full-Heusler YPd2Pb was studied in r²SCAN, where its theoretical density equals 10.55 g/cm3, its cohesive energy equals 4.53 eV/atom and its DOS at EF equals 0.46 per eV per atom. Within r2SCAN+rVV10, TlIrTeCl2 [Pnma] is found to have a theoretical density of 7.89 g/cm3, a decomposition energy (negative if stable) of 39 meV atom⁻¹ and a cohesive energy of 3.79 eV/atom. MgVO3 [C2/m] was studied in r2SCAN+U, where its theoretical density equals 3.18 g/cm3 and its decomposition energy (negative if stable) equals 48 meV atom⁻¹. Within r²SCAN, UTa4C5 [C2/m] is found to have a theoretical density of 14.32 g/cm3, a decomposition energy (negative if stable) of 8 meV atom⁻¹, a cohesive energy of 8.18 eV/atom and a DOS at EF of 0.41 per eV per atom. Within r²SCAN, UFe2C2 [P-3m1] is found to have a theoretical density of 10.45 g/cm3, a cohesive energy of 6.01 eV/atom and a DOS at EF of 0.968 per eV per atom. As2Se2S [Cm] was studied in vdW-DF3-opt2, where its theoretical density equals 4.66 g/cm3 and its decomposition energy (negative if stable) equals 44 meV atom⁻¹. Ti4V3C2N5 [I4/mmm] was studied in r²SCAN, where its theoretical density equals 5.62 g/cm3, its cohesive energy equals 6.56 eV/atom and its DOS at EF equals 0.492 per eV per atom. Experiment gives La2SiO4Se (orthorhombic, Pbcm) a density of 5.813 g/cm³ (single crystal, 111 K, calculated from X-ray cell). La2SiO4Se [P2/c] was studied in GGA-PBE, where its theoretical density equals 5.44 g/cm3, its decomposition energy (negative if stable) equals 20 meV atom⁻¹ and its cohesive energy equals 6.53 eV/atom.